DFT results

At the r²SCAN level, a Ga atom (bonded to 4 O at 1.83 to 1.87 Å) in amorphous InGaZnO4 (cooled at 3 K/ps) (defect-free, quenched sample 4) (remark: such values missed their lab check; a learned potential made the glass) shows a quadrupole coupling C_Q of ⁷¹Ga of 7.9 MHz and a field-gradient asymmetry η of 0.47.